optB88-vdW//rev-vdW-DF2 run on decomposition of MoBr* to Mo* and Br* on the (110) surface of Mo3Si, Si-terminated and precovered with 14.8 Si per nm², periodic surface cell of 1.35 square nanometres (remark: the same calculation in rev-vdW-DF2 missed its lab check on clean surfaces' barriers; the surface itself rearranges; the layer has a lower arrangement that the search missed; the layer rearranges into a higher form than its reference, and a lower one may exist) finished: transition-state energy relative to the adsorbed reactant = 0.80 eV, Ea,rev (from separately adsorbed products) = 0.15 eV
HSE06 on r2SCAN geometries run on amorphous In-Zn-O with In:Zn = 1:2, O atom (bonded to 1 In and 4 Zn; 3.13 Å from the defect) at an O vacancy (charge 0; the missing O was bonded to 2 In and 2 Zn; nearest metals Zn at 1.7 Å, In at 2.1 Å, In at 2.1 Å, Zn at 2.7 Å and Zn at 3.3 Å) (remark: such values missed their lab check; a learned potential made the glass; it may ionize in a larger cell; the sign means little, as η is near 1) finished: nuclear quadrupole coupling constant C_Q of ¹⁷O = -1.73 MHz
HSE06 ΔSCF on r2SCAN+rVV10 geometries run on hydroxylated monoclinic ZrO2(-111), with 4.5 bridging OH per nm², F atom (bonded to H, and to Zr of the surface; donating an H bond to O) of intact adsorbed HF, coverage 0.75 per nm² (remark: not checked against measurements; at best metastable, as a reacted form is lower) finished: F 1s core-electron binding energy shift (ΔCEBE) relative to F bound to H in an isolated HF molecule = -4.12 eV
r2SCAN+rVV10 run on LaF3(0001), ligand transfer F* + HfCl4 → Cl* + HfFCl3, which hands Cl to a top La atom (originally bonded to 9 F), 1.33 nm² cell finished: zero-point correction to the activation barrier from the adsorbed state = -0.01 eV, ZPE correction to the transition-state energy (vs. separated reactants) = 0.03 eV, ZPE correction to the adsorption energy before reaction = 0.04 eV, zero-point correction to ΔEr, non-interacting reactants to non-interacting products = 0.01 eV
r2SCAN molecular dynamics run on hydroxylated m-HfO2 (-111) bearing 2.3 on-top and 2.3 bridge-bonded OH/nm², after replacement of OH by F at 4.6/nm², one impact of a neutral 50 eV Ar atom, θ = 0°, impact point 0.1 Å from the uppermost Hf atom, impact parameter 1.88 Å to an F at +0.6 Å and 0.10 Å to an Hf at −0.4 Å relative to the top, Ts = 0 K, at the instant of maximum projectile force (remark: the pseudopotentials make the closest collision's repulsion too high; one trajectory, not a mean) finished: net force on the projectile = 152.5 eV/Å, nearest-neighbour projectile–Hf separation dNN = 1.37 Å, projectile depth d below the host's uppermost atom (d < 0 above it) = -0.93 Å, Ek(projectile) = 1.62 eV
r2SCAN+rVV10 run on amorphous Na2Si2O5, reaction Na-O + H2 → Na-H + H-O of one molecule with one Na-O bond, at one 2.24 Å bond picked as typical, with the attacked Na bonded to 5 O, and the leaving O to 1 Si and 3 Na at angles of 86°, 116° and 120° to the bond, before the molecule comes (remark: a learned potential made the glass) finished: atoms-in-molecules (AIM) charge on the Na undergoing attack = 0.88 e, Bader charge of the leaving oxygen = -1.61 e
r2SCAN+rVV10 run on single Ga adatom on 1L-MoTe2 (remark: this method missed its lab check on metal adatoms) finished: Ead, free-atom reference (negative for exothermic adsorption) = -1.372 eV
harmonic transition-state theory on r2SCAN+rVV10//rev-vdW-DF2 run on reaction Mo((CH3)3CN)2(N(CH3)2)2(NH3)* → Mo((CH3)3CN)2(N(CH3)2)2(NH2)* + H* on Mo/N-terminated β-Mo2N(001) (remark: the same calculation in rev-vdW-DF2 missed its lab check on barriers; a much lower path may exist) finished: log₁₀(k_−1/s⁻¹), reverse step, per site with θ = 1 for each reacting adsorbate, T = 300 °C = -9.5
spin-polarized r2SCAN+rVV10 on geometries relaxed without spin run on a shorted capacitor of polar (Pca21) Hf0.5Zr0.5O2 (001) between O-ended RuO2(100) electrodes, 8 cation planes thick, ordered alloy, rutile RuO2 strained to fit the film, abrupt single-domain model, polarization counted from cubic fluorite, with 1/2 O removed and 1/2 N added for each outermost cation at its top interface, at the top electrode (remark: the same calculation in r2SCAN+rVV10 missed its lab check; an electrode reconstructed; sensitive to spin; includes any change in the interface's bonding) finished: change in the interfacial barrier EC − EF on ferroelectric switching (P away from minus toward the electrode) = 0.99 eV
ωB97M-V//r2SCAN+rVV10 run on fluorinated (-111)-oriented slab of monoclinic ZrO2 with 18.0 × 10¹⁴ fluorine atoms per cm², reaction Zr(TMEDA)* + 4 F* → Zr vacancy + ZrF4(TMEDA)(g) (TMEDA = tetramethylethylenediamine) at a top Zr atom (originally bonded to 6 F; already out on the surface, 6.4 Å from its lattice site), on a reconstructed surface, cell area 1.33 nm² (remark: not checked against measurements; the surface has many rebuilt forms, and lower ones may exist; the surface is metastable, as it has a lower form) finished: desorption energy of the etching product = 3.32 eV
r2SCAN+rVV10 run on In-Y co-doped h-BN-like AlN (12.5% In, 12.5% Y of cation sites), constrained to be planar, cell and ions relaxed to zero stress, single Al36In6Y6N48 SQS cell finished: ECN(N) = 4.1, average bond distance of N to its bonded neighbors = 1.995 Å
r2SCAN run on H_i near the Al2O3/InAs(001) interface with In termination, 0.9 Å into the amorphous Al2O3 from interface 2, the lower cation-terminated (001) face of InAs against Al2O3, bonded to 1 O at charge +1, bonded to 1 Al at charge -1 (remark: one site in one model; shallow levels aren't counted; includes a wider rearrangement of the stack) finished: charge state stable throughout the band gap of InAs = 1 e
r2SCAN run on amorphous Ga-Zn-O with Ga:Zn = 1:5, O atom (neighbours Ga at 1.87 Å (which has 4 O), Zn at 1.91 Å (4 O), Zn at 2.02 Å (5 O); 2.56 Å from the defect) at an O vacancy with one H 2.5 Å away (charge -1; as H on metal; the missing O was bonded to 1 Ga and 3 Zn; the metals nearest to the vacant site are Ga at 1.6 Å, Zn at 1.6 Å, Zn at 1.7 Å, Zn at 2.5 Å and Ga at 3.2 Å) (remark: not checked against measurements; a learned potential made the glass; metals trap two of the electrons, and in HSE06 such forms are almost never as stable as charge +1; without the cell's charged background, about 0.2 eV higher per unit of positive charge; with the core hole its sign may differ) finished: O 1s binding energy shift in the initial-state approximation, relative to the O mean in the pristine film = -1.12 eV, initial-state O 1s core-level binding energy shift relative to the same atom in the defect-free structure = -0.96 eV
r2SCAN run on cubic Y2O3, F on the O site neighboring Si on the Y site, charge 0, C1 symmetry, local vibrational mode: the highest of 3 (remark: its lab check passed, but had no case like this) finished: harm. freq. = 758 cm-1, harmonic frequency with the defect's ²⁸Si replaced by ³⁰Si = 749 cm-1, harmonic frequency ω with an O atom 1.70 Å away from the defect's Si labeled as ¹⁸O instead of ¹⁶O = 756 cm-1
harmonic transition-state theory on optB88-vdW//rev-vdW-DF2 run on loss of one O atom from adsorbed MoOCl3 to the Mo(110) surface, leaving MoCl3* and O*, at a silicon precoverage of 10.7 atoms per nm², periodic surface cell of 1.12 square nanometres (remark: the same calculation in rev-vdW-DF2 missed its lab check on clean surfaces' barriers; the surface itself rearranges; only an estimate, as no saddle converged; may be too fast, as any rise to the separated fragments isn't counted) finished: base-10 logarithm of the forward reaction rate constant in s⁻¹ at 200 °C = 10.3, base-10 logarithm of the forward reaction rate constant in s⁻¹ at 300 °C = 10.6, base-10 logarithm of the forward reaction rate constant in s⁻¹ at 400 °C = 10.9, log10 γ at 300 °C, γ = reaction probability per gas-surface collision = 0.0
r2SCAN on r2SCAN+rVV10 geometries run on hydroxylated (111)-oriented slab of bixbyite In2O3 with 3.4 bridged OH groups per nm², surface In atom (bonded to 5 O; 1.4 Å below the adsorbate-free surface's top heavy atom) beside reacted HCl (split into Cl (on In) and H (on O)), surface coverage 0.56 nm⁻² (remark: other products may be lower) finished: Q_Bader of In (ground state) = 1.91 e, q_Bader(In) with the core hole (hole charge included) = 2.32 e
DD-PBE0 on r2SCAN geometries run on interstitial La in amorphous GeO2, εF = Eg/2, referenced to the VBM (remark: not checked against measurements; a learned potential made the glass) finished: equilibrium charge state = 3 e
r2SCAN+rVV10 run on ZrN (100) surface, bare before adsorption, with 4.8 × 10¹⁴ F atoms/cm² adsorbed, reaction F(g) → F(surface), in-plane supercell area: 0.84 nm2 (remark: not checked against measurements) finished: cumulative average reaction energy up to this coverage, starting from zero = -6.02 eV
HSE06 run on alpha-quartz SiO2 (space group P3221), C on Si's site next to a vacancy of O, net spin 1 μB at charge -1 and 0 μB at charge -2 (remark: it has rearranged away from the named sites) finished: (-/2-) charge transition level above the VBM = 7.53 eV, (-/2-) charge transition level below the CBM = 0.29 eV
r2SCAN ΔSCF run on a-In–Ga–Zn–O with cation ratio In:Ga:Zn = 3:1:2, O atom (neighbours Zn at 2.02 Å (which has 5 O), In at 2.11 Å (5 O), In at 2.19 Å (5 O), In at 2.21 Å (5 O); 2.55 Å from the defect) at an O vacancy holding two H (charge 0; as two H on metals; the missing O was bonded to 4 In; nearest metals In at 2.1 Å, In at 2.2 Å, In at 2.5 Å, In at 2.5 Å and Ga at 3.6 Å) (remark: not checked against measurements; a learned potential made the glass) finished: O 1s XPS binding energy shift vs. the mean over O atoms in the defect-free film = 0.14 eV
ωB97X-D3(BJ) run on reactant complex (RC) of the protolysis In(CH3)(NH2)2(g) + NH3(g) → In(NH2)3(g) + CH4(g), singlet spin state finished: entropy change from the isolated reactants at 298 K and 1 bar = -145.5 J/(mol K), Hirshfeld partial charge summed over the first reactant's atoms = -0.21 e
HSE06 run on O interstitial near the amorphous ZrO2/amorphous Al2O3 interface, in a-Al2O3 2.7 Å from interface 1, nearest neighbours 1 Al + 1 O when q = +2, 2 Al + 1 Zr when q = -2 (remark: one site in one model; a metastable level; this method missed its lab check; includes rebonding) finished: ΔQ = (Σ mi ΔR_i²)^½ between charge states +2 and +1 = 12.9 amu^½ Å
HSE06 run on 2H-AlN, Ag on the Al site, charge -1, spin 1/2, about C3v symmetry, nucleus: Ag with 4 N at 2.14 to 2.18 Å, part of the defect, 2.14 Å from the atom with the most spin finished: site spin magnetisation (Voronoi-cell integration) = 0.316 electrons, l = 0 projected spin population in the atom's PAW sphere = -0.005 electrons, atomic p spin population ρp (PAW sphere) = 0.011 electrons, d-projected spin magnetization within the atom's PAW sphere = 0.290 electrons, f-electron spin density integrated over the atomic PAW sphere = 0.001 electrons
r2SCAN run on amorphous Ga-Zn-O with Ga:Zn = 2:1, Ga atom (with a share of the trapped electrons; neighbours O at 1.90, 1.95 and 1.95 Å; nearest metal Ga at 2.50 Å; 1.09 Å from the defect) at an O vacancy with one H 3.0 Å away (charge -1; as H on metal; the missing O was bonded to 2 Ga and 2 Zn; the metals nearest to the vacant site are Ga at 1.1 Å, Ga at 1.7 Å, Zn at 2.5 Å, Ga at 3.2 Å and Zn at 3.4 Å) (remark: a learned potential made the glass; metals trap two of the electrons; includes a lasting rearrangement of the glass) finished: number of s electrons gained within the atom's sphere on introducing the defect = 0.16
r2SCAN+rVV10 run on otherwise H-terminated Si(110), gain peak (mostly the symmetric C-H stretch of CH3 bonded to Si) in the infrared difference spectrum (after less before, reacting groups only, field normal to the surface, 20 cm-1 line width) of the step SiH3CH3(g) → SiH3* + CH3* (at two bonded surface atoms (bare Si and bare Si)), slab model with a cell area of 1.3 nm² (remark: not checked against measurements; the product may have lower forms) finished: increase in infrared intensity per cell (equivalent single line of the same height) = 2.2 km/mol
r2SCAN ΔSCF on r2SCAN+rVV10 geometries run on clean wurtzite ZnO(10-10), C atom (in C5HF6O2; bonded to 3 F and C; one of 2 alike) of reacted hexafluoroacetylacetone (enol) (split into C5HF6O2 (on Zn) and H (on O)), surface coverage 0.75 nm⁻² (remark: its lab check passed, but had no case like this; other products may be lower) finished: C 1s binding energy (referenced to the vacuum level of the adsorbate-free surface, calibrated to one measured line) = 297.43 eV
PBEsol on r2SCAN geometries run on an extra Ti atom in amorphous Si2N2O, charge 0, mean over cells' lowest sites (remark: not checked against measurements; a learned potential made the glass; the guest binds to a flaw of the glass in some cells; the glass settled further in some cells; this method may prefer other sites) finished: solution energy with respect to elemental bulk Ti = 0.07 eV, solution energy referenced to the isolated Ti atom = -5.75 eV
ωB97M-V/SMD//B3LYP-D4 run on breaking of the silicon–nitrogen bond of Si(CH3)3-NHSiH3, a cluster mimicking SiCN, by the F⁻ anion with the NH4⁺ cation in water, 3 extra explicit H2O, [preassociated etchant] = 1 M, associative mechanism (remark: this method missed its lab check) finished: ΔG of the reactant complex vs. separated reactants (25 °C) = 26.2 kJ/mol, Gibbs energy of activation Δ‡G for TS1 measured from the isolated reactants (formation of the Si-F bond, 25 °C) = 70.3 kJ/mol, free energy of the adduct intermediate relative to the isolated reactants at 25 °C = 40.6 kJ/mol, G_rel of the product complex (25 °C, reference: infinitely separated reactants) = 1.9 kJ/mol
rev-vdW-DF2 run on In_4 on clean GaAs(110), lowest-energy structure found, unreacted with the surface (remark: the same calculation in r2SCAN+rVV10 missed its lab check; the flat form isn't level) finished: binding energy per atom relative to isolated adatoms (positive = bound) = 0.27 eV, E_detach (one atom to an isolated adatom) = 0.50 eV, binding energy per atom relative to free atoms (positive = bound) = 2.18 eV, energy cost of dividing into two surface-bound clusters with 2 and 2 atoms = 0.47 eV
HSE06 run on corundum (Al2O3), Cl on the O site neighboring a native O interstitial, charge 0, spin 1/2, about C1 symmetry, nucleus: Al with 7 O at 1.87 to 2.18 Å, 1.95 Å from the atom with the most spin (remark: this charge is never the stable one) finished: quadrupole coupling constant CQ(²⁷Al) = 2.89 MHz, EFG asymmetry parameter η = 0.41, site spin magnetisation (Voronoi-cell integration) = -0.008 electrons, l = 0 projected spin population in the atom's PAW sphere = -0.003 electrons, atomic p spin population ρp (PAW sphere) = -0.004 electrons, d-projected spin magnetization within the atom's PAW sphere = -0.001 electrons
r2SCAN run on VSi2 (space group P6_222, no. 180), freestanding [0001]-oriented nanowire, 0.95 nm in diameter,, V12Si24 per period, 36 atoms in total (remark: magnetic here, unlike the bulk, perhaps spuriously) finished: mean relative bond-length change Δd/d0 on relaxing the ideal bulk-truncated structure = 0.0 %, largest center-to-center distance between atoms across the nanowire = 9.1 Å
r2SCAN ΔSCF on r2SCAN+rVV10 geometries run on (2×1)-reconstructed Ge(100) surface with each dimer atom capped by one Cl, O atom (in O4Ru; bonded to Ru, and to Ge of the surface; one of 2 alike) of reacted RuO4 (inserted into a surface bond), surface coverage 0.78 nm⁻² (remark: its lab check passed, but had no case like this; other products may be lower; less sure, as electrons probably drifted into a level that the hole pulls down) finished: O 1s binding energy (referenced to the vacuum level of the adsorbate-free surface, calibrated to one measured line) = 536.01 eV